Simulation summary

When the band of the O-H stretch of weakly hydrogen-bonded OH bonded to Hf and Si (one mode per cell) at the reacting site after the step Hf-O-H* + ZrCl4 → Hf-O-ZrCl3* + HCl (earlier: HfCl4 binds at O-H and loses Cl as HCl, then H2O replaces the grafted group's Cl with OH, releasing HCl (three times)) on alpha-cristobalite SiO2 (101) surface carrying 4.9 × 10¹⁴ single silanols/cm² (1.6 nm² surface cell) is calculated with PBEsol (remark: not checked against measurements; the product may have lower forms; rough, from few k-points), the infrared intensity (per cell, summed over both in-plane directions) is 380 km/mol. When the band of the N-H stretch of hydrogen-bonded NH2 bonded to two Si (the higher in wavenumber of 2 such; one mode per cell) at the reacting site before the step N-MoF5* + NH3 → N-MoF4(NH2)* + HF (earlier: MoF6 binds at N-H and loses F as HF; one surface proton had also moved) on β-Si3N4(0001) with 6.0 NH2 and 6.0 NH per nm² (1.5 nm² cell) is calculated with PBEsol (remark: not checked against measurements), the infrared intensity (per cell, field normal to the surface) is 180 km/mol. We ran PBEsol on the band of the Ge-H stretch of GeH bonded to Ge and two Si (2 modes per cell) at the reacting site before the step H* + H* → H2(g) (at two bonded surface atoms (Ge-H and Ge-H)) on H/Si(110) (1.3 nm² surface cell) (remark: not checked against measurements) and found that its infrared intensity (per cell, field normal to the surface) is 25 km/mol.